Simulation summary

With PBEsol on HSE06 geometries, we obtain for O_{N}–Sc_{Al} in 2H-AlN (charge 0, spin 1/2, about C1 symmetry, nucleus: Al with 4 N at 1.87 to 1.90 Å, 5.28 Å from the atom with the most spin) (remark: the isotropic part lacks core polarization) a ²⁷Al isotropic hyperfine coupling constant of 38.8 MHz and a b(²⁷Al) = (A∥ − A_iso)/2 of 1.35 MHz.

Calculations on Ge_{Al}–N_{O} in alpha-Al2O3 (R-3c) (charge -1, spin 1/2, about C1 symmetry, nucleus: Al with 6 O at 1.82 to 1.99 Å, 3.59 Å from the atom with the most spin) with DD-PBE0 on HSE06 geometries (remark: this charge is never the stable one; the isotropic part lacks core polarization) yield a ²⁷Al isotropic hyperfine coupling constant of 8.06 MHz and a b(²⁷Al) = (A∥ − A_iso)/2 of 0.67 MHz.